{"compound": "CaMoS4", "space_group": "I41/a", "method": "LDA", "Debye temperature ΘD from the average sound velocity [K]": 246.1}
{"compound": "YAl2ScO6", "space_group": "P1, No. 1", "method": "PBEsol", "Debye temperature ΘD from the average sound velocity [K]": 570.4}
{"compound": "CdInPSe", "space_group": "R3m, No. 160", "method": "PBEsol", "Debye temperature ΘD from the average sound velocity [K]": 235.1}
{"compound": "CrCdGaF6", "space_group": "P312, No. 149", "method": "LDA+U", "remark": "doubtful: it relaxed to a cell whose proportions differ from the given one's by over 8%", "Debye temperature ΘD from the average sound velocity [K]": 219.9}
{"compound": "Ti2CuPd5", "space_group": "I4/mmm, No. 139", "method": "EAM (force field)", "Debye temperature ΘD from the average sound velocity [K]": 265.9}
{"compound": "HfPbO4", "space_group": "Pmmm", "method": "PBEsol", "Debye temperature ΘD from the average sound velocity [K]": 392.8}
{"compound": "ordered PbSe0.5S1.5", "space_group": "Fmm2, No. 42", "method": "BEEF-vdW", "Debye temperature ΘD from the average sound velocity [K]": 196.7}
{"compound": "Ba2Sb2O7", "space_group": "C2/m, No. 12", "method": "PBEsol", "Debye temperature ΘD from the average sound velocity [K]": 213.4}
{"compound": "InAsO3", "space_group": "R3m, No. 160", "method": "PBEsol", "Debye temperature ΘD from the average sound velocity [K]": 285.8}
{"compound": "HfZr2Rh", "space_group": "P4/mmm", "method": "PBEsol", "Debye temperature ΘD from the average sound velocity [K]": 277.6}
{"compound": "Ca3IrC4", "space_group": "C2/m, No. 12", "method": "PBEsol", "Debye temperature ΘD from the average sound velocity [K]": 347.2}
{"compound": "CaAl2ZrO6", "space_group": "R3, No. 146", "method": "PBEsol", "Debye temperature ΘD from the average sound velocity [K]": 697.8}
{"compound": "Sc3Ga", "space_group": "Pm-3m, No. 221", "method": "PBEsol", "Debye temperature ΘD from the average sound velocity [K]": 378.1}
{"compound": "AgCu2Al", "space_group": "P4/mmm", "method": "PBEsol", "Debye temperature ΘD from the average sound velocity [K]": 318.2}
{"compound": "TiRh2Pd", "space_group": "P4/mmm, No. 123", "method": "HSE06", "Debye temperature ΘD from the average sound velocity [K]": 480.3}
{"compound": "La2ZrNbGe2", "space_group": "Immm, No. 71", "method": "PBEsol", "Debye temperature ΘD from the average sound velocity [K]": 232.4}
{"compound": "MgWRh2", "space_group": "P4/mmm, No. 123", "method": "r²SCAN", "Debye temperature ΘD from the average sound velocity [K]": 395.2}
{"compound": "PbTiSe3", "space_group": "P-1, No. 2", "method": "PET-MAD-S 1.6 (machine-learned potential)", "Debye temperature ΘD from the average sound velocity [K]": 166.4}
{"compound": "Hf2NbAs", "space_group": "P4/mmm, No. 123", "method": "PBEsol", "Debye temperature ΘD from the average sound velocity [K]": 318.5}
{"compound": "In3GaP3Sb", "space_group": "Cm, No. 8", "method": "MACE-MPA-0 (machine-learned potential)", "Debye temperature ΘD from the average sound velocity [K]": 253.0}
{"compound": "BaAu2SiSe4", "space_group": "I222, No. 23", "method": "PBEsol", "Debye temperature ΘD from the average sound velocity [K]": 133.4}
{"compound": "BaAs2P", "space_group": "C2/m, No. 12", "method": "PBEsol", "Debye temperature ΘD from the average sound velocity [K]": 239.0}
{"compound": "In6P2As3Sb", "space_group": "Pmm2, No. 25", "method": "PET-OMAD-S+D3(BJ) (machine-learned potential)", "Debye temperature ΘD from the average sound velocity [K]": 232.3}
{"compound": "Ti3TaNb2W3Al3", "space_group": "Imm2", "method": "PBEsol", "Debye temperature ΘD from the average sound velocity [K]": 325.2}